With RPBE, we obtain for diffusion of the Ti self-interstitial along the Σ3 (111)[1-10] symmetric tilt grain boundary in rock-salt TiN (remark: not checked against measurements) a segregation energy relative to the same defect in bulk TiN (negative = favourable) of -1.47 eV.